Computed values

Ca1 Sn1 Zn1 [C2/m, no. 12] by r2SCAN meta-GGA => electron-phonon coupling constant λ 0.450, electrons' mean free path at 300 K 6.091 nm
B4 Sc1 Ti2 [Immm, no. 71] by r2SCAN meta-GGA => electron-phonon coupling constant λ 0.316, electrons' mean free path at 300 K 7.614 nm
Ir3 Ru1 [Pmmm, no. 47] by GGA-PBEsol => electron-phonon coupling constant λ 0.441, electrons' mean free path at 300 K 7.697 nm
Hf1 N2 Zr2 [Immm, no. 71] by r2SCAN meta-GGA => electron-phonon coupling constant λ 0.732, electrons' mean free path at 300 K 4.266 nm
Al1 Cu3 [Cmmm, no. 65], using the NiCu3 cell parameters by GGA-PBEsol => electron-phonon coupling constant λ 0.227, electrons' mean free path at 300 K 21.57 nm
Au2 In1 Pd2 [C2/m, no. 12], using the Au2Cu2In cell parameters by GGA-PBEsol => electron-phonon coupling constant λ 0.179, electrons' mean free path at 300 K 24.89 nm
Ca2PtAu [Amm2] by GGA-PBEsol => electron-phonon coupling constant λ 0.148, electrons' mean free path at 300 K 23.45 nm
tungsten mononitride (WN) [Cm, no. 8] by GGA-PBEsol => electron-phonon coupling constant λ 0.137, electrons' mean free path at 300 K 18.14 nm
Ag3 Ga1 La2 [Cm, no. 8] by r2SCAN meta-GGA => electron-phonon coupling constant λ 0.476, electrons' mean free path at 300 K 4.191 nm
Al1 Ca2 Si1 [Amm2, no. 38] by r2SCAN meta-GGA => electron-phonon coupling constant λ 0.196, electrons' mean free path at 300 K 10.45 nm
Hf1 Mo1 Ta1 W1 [Pm, no. 6], using the TiTaWMo cell parameters by GGA-PBEsol => electron-phonon coupling constant λ 0.629, electrons' mean free path at 300 K 5.488 nm
Ag2 Hf1 Zn1 [Fm-3m, no. 225] by r2SCAN meta-GGA => electron-phonon coupling constant λ 0.498, electrons' mean free path at 300 K 5.771 nm
B1 Hf2 Ru6 [Fm-3m, no. 225] by r2SCAN meta-GGA => electron-phonon coupling constant λ 0.991, electrons' mean free path at 300 K 3.010 nm
Ta2W3C5 [Amm2] by r2SCAN meta-GGA => electron-phonon coupling constant λ 0.588, electrons' mean free path at 300 K 4.005 nm
Mo5 Nb1 Ta2 [C2/m, no. 12] by r2SCAN meta-GGA => electron-phonon coupling constant λ 0.267, electrons' mean free path at 300 K 16.90 nm
S2 Sc4 Se1 Si1 [P2/m, no. 10] by r2SCAN meta-GGA => electron-phonon coupling constant λ 0.301, electrons' mean free path at 300 K 7.833 nm
Hf2 Sn1 Zn2 [Cmmm, no. 65] by r2SCAN meta-GGA => electron-phonon coupling constant λ 0.350, electrons' mean free path at 300 K 5.877 nm
CsCl-type ruthenium aluminide, +1% biaxial strain in (110), no Poisson relaxation by r2SCAN meta-GGA => electron-phonon coupling constant λ 0.395, electrons' mean free path at 300 K 8.350 nm
In1 Sc2 Zr1 [Pmm2, no. 25] by r2SCAN meta-GGA => electron-phonon coupling constant λ 0.309, electrons' mean free path at 300 K 5.218 nm
fcc gold, uniaxial [110] strain of +2% by r2SCAN meta-GGA => electron-phonon coupling constant λ 0.216, electrons' mean free path at 300 K 30.02 nm [expt.: unstrained Au (Fm-3m): electron–phonon coupling constant = 0.13 (femtosecond pump-probe reflectivity)]
Ti2V2CN3 [Cmmm] by r2SCAN meta-GGA => electron-phonon coupling constant λ 0.739, electrons' mean free path at 300 K 2.622 nm
C1 N1 Ti1 W1 [Pmn21, no. 31] by r2SCAN meta-GGA (remark: doubtful) => electron-phonon coupling constant λ 1.018, electrons' mean free path at 300 K 1.319 nm
Au1 In3 Zr4 [P4/mmm, no. 123] by r2SCAN meta-GGA (remark: doubtful: the k-mesh, or the interpolation on it, may be too coarse) => electron-phonon coupling constant λ 0.382
Ba2 P1 [Fm-3m, no. 225] by GGA-PBEsol (remark: doubtful: two programs disagree under PBEsol) => electron-phonon coupling constant λ 0.457